DFT results

Formula  System  Functional  Remark  Stable charge state at the a-InGaZn4O7 VBM [e]  q at E_F = E_CBM of amorphous InGaZn4O7 [e]
nitrogen substituting for oxygen near the interface of amorphous Al2O3 on amorphous InGaZn4O7  d_int = 6.4 Å (in a-InGaZn4O7, from interface #1)  HISS  one site in one model; shallow levels aren't counted; includes a wider rearrangement of the stack  3  -1